* a Si vacancy with added 2 H near the interface of SiO2 on the polar faces of 4H-SiC, 0.7 Å into the 4H-SiC from interface 1, the Si face, (0001), of 4H-SiC against SiO2: TASK (remark: one site in one model; shallow levels aren't counted; a broken-symmetry spin state) stable charge state at the VBM of 4H-SiC 0.00 e, defect charge state with the Fermi level at the conduction band edge of 4H-SiC -2 e